We ran PBEsol on HSE06 geometries on Pb_Ga in GaN (charge 0, spin 1/2, about C3v symmetry, nucleus: Ga with 4 N at 1.93 to 1.95 Å, 6.78 Å from the atom with the most spin, mean of 6 alike) and found that its CQ(⁶⁹Ga) is 3.64 MHz and its spin-up minus spin-down electron count in the atom's Voronoi cell is 0.001 electrons.